Calculated properties

Calculations on the recoil ejection of F from the surface of initially bare TiN(100), then modified (N replaced by 3 F: 5.6 per nm²) (PKA: F with 1 F–Ti bond to the surface, depth from topmost atom: 0.02 Å, direction: outward normal, cell: 0.71 nm², temperature: 0 K) with DFT-r2SCAN yield a pre-kick F-Ti surface-attachment bond length of 1.79 Å, a pre-kick Bader charge of the kicked F of -0.63 e and an average Bader charge on the bonded Ti neighbours prior to recoil of 2.07 e.
With HSE06 ΔSCF on r2SCAN geometries, we obtain for an O atom (of a hydroxyl; neighbours Zn at 1.97 Å (which has 3 O), In at 2.15 Å (6 O), In at 2.35 Å (5 O); H at 1.024 Å; 1.02 Å from the defect) at an O vacancy holding two H (charge +2; as one H on metal and a hydroxyl; the missing O was bonded to 1 In, 1 Ga and 2 Zn; nearest metals Zn at 1.7 Å, Ga at 2.0 Å, Zn at 2.1 Å, In at 3.0 Å and Ga at 3.4 Å) in amorphous In-Ga-Zn oxide (In:Ga:Zn = 3:1:2) (remark: a learned potential made the glass; includes a lasting rearrangement of the glass; without the cell's charged background, about 0.2 eV higher per unit of positive charge) an O 1s core-level shift (CLS) from the mean O binding energy in the pristine film of 1.20 eV.
Calculations on an amorphous mixed oxide of indium, gallium and zinc in the atomic proportions 3:1:1 (defectless) with DFT-r2SCAN (remark: such values missed their lab check, which had only other elements; a learned potential made the glass) yield a mean ¹¹⁵In NQCC magnitude (C_Q, average of 4 quenched configurations) of 199 MHz, an average absolute indium-115 quadrupole coupling constant C_Q (smallest of 4 quenched samples) of 186 MHz, a mean absolute ¹¹⁵In quadrupolar coupling constant C_Q (maximum of 4 quenched samples) of 207 MHz and a scatter (1σ) of the mean size of the quadrupole coupling C_Q of ¹¹⁵In (over 4 quenched samples) of 10 MHz.
Calculations on one fluorine atom introduced into the amorphous MoN structure (not ZPE-corrected, mean across cells) with DFT-r2SCAN (remark: not checked against measurements; a most stable site has a host atom moved to another place, and a lower one may have been missed; for H in metallic glasses such barriers are mostly above the measured ones; a learned potential made the glass) yield an activation energy for diffusion of 2.63 eV.
Calculations on the ligand transfer O* + CCl4 → O-CCl3* + Cl*, which hands Cl to a top Mg atom (originally bonded to 5 O) on clean MgO(100) surface (lateral cell area of 1.41 nm²) with HSE06-D3(BJ)//r2SCAN+rVV10 (remark: not checked against measurements) yield a ΔE_ads before reaction (negative if bound) of -0.69 eV.
With harmonic transition-state theory on RPBE//rev-vdW-DF2, we obtain for the reaction Hf(N(CH3)2)2N* → Hf(N(CH3)2)2* + N* on Hf/N-terminated HfN(100) (remark: the program warned about an electronic state) a log10(k1/s⁻¹), forward step, T = 200 °C of -19.7, a log10(k1/s⁻¹), forward step, T = 300 °C of -13.9, a log10(k1/s⁻¹), forward step, T = 400 °C of -9.8 and a log10(k_rev/s⁻¹) at 300 °C, per site at unit coverages of 7.2.
Calculations on surface-bound AlCl3 on aluminum-terminated θ-CuAl2(001) with detailed balance with unit sticking on optB88-vdW//rev-vdW-DF2 (remark: the same calculation in rev-vdW-DF2 missed its lab check on binding energies) yield a log10(k_des/s⁻¹) at 200 °C of -3.4, a log10(k_des/s⁻¹) at 300 °C of -0.1 and a log10(k_des/s⁻¹) at 400 °C of 2.3.
Calculations on F-for-O substitution in the Mo(110)/a-SiO2/Mo(110) stack (excess O: 1.8 nm⁻²) (3.2 Å from the electrode's outer plane at interface 1, in the amorphous SiO2, at a site bonded to 2 Mo + 1 Si, 8.9×10¹³ per cm²) with LAK (remark: one site in one model; the defect moves or rebonds away from this site; includes another atom's leaving its site; includes a wider rearrangement of the stack; not checked against measurements) yield a formation energy at the metal gate Fermi level, chemical potentials from F2 and O2 molecules of -0.47 eV.
With LAK on r2SCAN geometries, we obtain for an O atom (bonded to 1 In, 1 Ga and 1 Zn; 3.28 Å from the defect) at an O vacancy holding one H (charge +1; as H on metal; the missing O was bonded to 2 In, 1 Ga and 1 Zn; nearest metals In at 2.1 Å, Zn at 2.2 Å, Ga at 2.2 Å, In at 2.8 Å and Ga at 3.3 Å) in amorphous InGaZnO4 (cooled at 3 K/ps) (remark: such values missed their lab check; a learned potential made the glass; includes a lasting rearrangement of the glass) a ¹⁷O NMR quadrupolar coupling parameter C_Q of 4.40 MHz.
Calculations on the reaction [C6H6N]* + WCl5 → Cl* + [C6H6N]WCl4 at a full inhibitor layer of aniline (bound by aniline + OH* → C6H6N* + H2O; 4.5 per nm²) on a-Al2O3 with a surface OH coverage of 7.2 per nm² (lateral cell area: 1.11 nm²) with r2SCAN+rVV10 (remark: one patch of a glass that a learned potential made; the slab has a lower form) yield a transition-state Bader charge of the reacting Al atom of 2.58 e, a transition-state Bader charge of the reacting N atom of -1.28 e, a transition-state Bader charge of the reacting W atom of 2.07 e and a transition-state Bader charge of the reacting Cl atom of -0.77 e.
Calculations on hydroxylated anatase TiO2(001), with 4.7 terminal OH per nm², after replacing 0.8 OH per nm² by Cl (1.28 nm² cell) with HSE06//r2SCAN+rVV10 (remark: a rebuilt layer, which a real surface needn't reach) yield a vacuum-referenced VBM of the slab's upper half of -8.97 eV and an E_CBM − E_vac for the slab's top half of -5.08 eV.
Calculations on the reaction RuO(dmbd)* → RuO* + dmbd* on Ru(10-11) (dmbd: 2,3-dimethylbutadiene) with RPBE//rev-vdW-DF2 (remark: the barrier may be far too high, as the path may not begin at the reactant's lowest pose; an earlier saddle may be higher; only an estimate, as no saddle converged) yield an activation barrier relative to the adsorbed reactant of 1.59 eV.
Calculations on an O atom (bonded to 4 In; 3.02 Å from the defect) at interstitial H (charge -1; as a hydroxyl; nearest metals Zn at 2.3 Å, Zn at 2.5 Å, Zn at 2.7 Å, In at 2.7 Å and In at 2.8 Å) in amorphous mixed oxide of indium, gallium and zinc in the atomic proportions 4:2:3 with HSE06 on r2SCAN geometries (remark: such values missed their lab check; a learned potential made the glass; it may ionize in a larger cell; metals trap two of the electrons, and in HSE06 such forms are almost never as stable as charge +1) yield a ¹⁷O NMR quadrupolar coupling parameter C_Q of 2.16 MHz.
Calculations on interstitial Fe in zinc-blende SiGe in F-43m (an ordered alloy, charge +1, spin 3/2, about C3v symmetry) with r2SCAN on HSE06 geometries yield a total spin population on the Fe atoms of 2.64 electrons, a total spin population on the Ge atoms of 0.12 electrons and a total spin population on the Si atoms of 0.25 electrons.
With B3LYP-D4/C-PCM, we obtain for the third intermediate in the aqueous cleavage of the Zr-O bond of Zr(OH)3-OZr(OH)3 (a cluster model of ZrO2) by HF2⁻ with NH4⁺ (3 further explicit waters, etchant at 1 mol/L, its parts already together, a path on which the metal first binds the new group; at this point: with the bond whole and a new group other than water on the metal) a distance between the central Zr and the leaving O of 2.213 Å.
With rev-vdW-DF2//r2SCAN+rVV10, we obtain for acetylacetone (enol) adsorbed on Si(100)-(2×1), with one NH2 and one H on each dimer, and every NH2 on the same side of the row (coverage 0.85 per nm², reacted: 1 of its O on 1 Si, 1 of its C on 1 Si, inserted into a surface bond, and in the surface 1 Si-Si bond opened) (remark: not checked against measurements; other products may be lower) an energy change on reactive adsorption of the gas-phase molecule (negative if exothermic) of -0.94 eV.
With CCSD(T)//ωB97X-D3(BJ), we obtain for the gas-phase dissociative electron attachment e⁻ + Mo(allyl)(CO) → Mo(allyl)⁻ + CO (remark: not checked against measurements; some of this molecule's thresholds have a large triples correction; a ground state's spin is unsure) a 0 K thermochemical limit for the reaction of 0.90 eV.
Calculations on a defect pair of an O-site vacancy and the H interstitial (V_O–H_i) in β-Ga2O3 (4-coordinate O site, mean O–Ga bond length 2.01 Å, spin-only moments 0 μB (charge +3) and 1 μB (charge +2), charge +2 in a higher-lying local minimum) with DFT-HSE06 (remark: one charge is never the lowest (negative U); the pair isn't bound at some charges; from an extrapolated curve; such values missed their lab check) yield an E(q = +2, Req of q = +3) − E(q = +2, Req of q = +2) of 0.91 eV and a SHR in charge state +2, from the geometry of charge state +3 of 22.
With HSE06 on r2SCAN geometries, we obtain for an In atom (bonded to 5 O; 3.04 Å from the defect) at interstitial H (charge +1; as a hydroxyl; nearest metals In at 2.7 Å, In at 2.7 Å, In at 2.9 Å, Ga at 2.9 Å and In at 3.0 Å) in a-InGaO (In:Ga = 1:1) (remark: such values missed their lab check, which had only other elements; a learned potential made the glass) a ¹¹⁵In nuclear quadrupole coupling constant (C_Q) of 272 MHz.
With RPBE//rev-vdW-DF2, we obtain for SiCH2CHCH2* → CH2CHCH2* + Si* on the Co/Si-terminated CoSi(100) surface (remark: not checked against measurements) a ΔrE for separately adsorbed species of 0.05 eV.
Calculations on a Li substitutional on Al (Li_Al) in B3 AlAs (charge state -2) with DFT-HSE06 yield a Li self-force constant (same in all directions) of 4.2 eV/Å².
With TASK, we obtain for Li2PdGa in No. 216 (remark: not checked against measurements) a ballistic conductance per unit area across the (001) plane of 0.930 ×10¹⁵ S/m², a ballistic conductance per unit area across the (110) plane of 0.881 ×10¹⁵ S/m², a ballistic conductance per unit area across the (111) plane of 0.899 ×10¹⁵ S/m² and a direction-averaged specific Sharvin conductance of 0.902 ×10¹⁵ S/m².
Calculations on interstitial F at the Σ3 (112)[1-10] symmetric tilt grain boundary in CsCl-type RuAl (one solute atom per 0.87 nm²) with DFT-PBEsol (remark: not checked against measurements) yield a segregation energy at the most stable site, relative to an interstitial site in bulk RuAl (negative = favourable) of -1.31 eV.
Calculations on the reaction Al(C2H5)3* + ScBr3* → Al(C2H5)3Br* + ScBr2* on Al/Sc-terminated Al3Sc(111) with optB88-vdW//rev-vdW-DF2 (remark: the same calculation in rev-vdW-DF2 missed its lab check; the saddle is only one stage's, and another may be higher; DFT didn't follow the whole path) yield a ΔE‡ from the separately adsorbed reactants of 1.47 eV.